DFT results

WC gives Ge3 P1 Ta4 in R-3m, rhombohedral a N(E) within ~0.2 eV of E$_{F}$ of 0.379 states/eV per atom. PBEsol+SOC gives NdCuSn3 in I4mm (remark: not the ground state; doubtful) a N(E) within ~0.2 eV of E$_{F}$ of 1.653 states/eV per atom. v2-sregTM gives Ir2 Ta1 in Cmmm, orthorhombic (uniaxial strain ε = -4.5% along [100]) a N(E) within ~0.2 eV of E$_{F}$ of 0.481 states/eV per atom. HLE17 predicts that SrPt2SbGe in P4/nmm has a N(E) within ~0.2 eV of E$_{F}$ of 0.469 states/eV per atom. PBEsol predicts that Al2 Nb1 Ni4 Sc1 in P-6m2, hexagonal has a N(E) within ~0.2 eV of E$_{F}$ of 0.775 states/eV per atom, a Hill shear modulus of 63.65 GPa, a Hill-averaged Young's modulus of 168.2 GPa, a C$_{11}$ of 260.3 GPa, a C$_{12}$ of 121.1 GPa and a C$_{13}$ of 102.7 GPa. mBEEF gives Ge2 S1 Sn1 Te2 in P-3m1, trigonal a N(E) within ~0.2 eV of E$_{F}$ of 0.032 states/eV per atom. GAM predicts that Ti4Cu3 in I4/mmm (on the lattice of Ti4Ag3) has a N(E) within ~0.2 eV of E$_{F}$ of 0.803 states/eV per atom. PBEsol gives Ca3 Y1 in Cmmm, orthorhombic a N(E) within ~0.2 eV of E$_{F}$ of 1.763 states/eV per atom, an average electron speed at the Fermi level of 1.626 10⁵ m/s and an E − E(P4/nmm) of 59.59 meV atom⁻¹.